{"compound": "tetragonal calcium thioaluminate", "space_group": "I422", "system": "uniaxial strain ε = -1.6% along [100]", "method": "LDA", "remark": "doubtful", "hole effective mass (harmonic mean over directions) [m_e]": 1.066}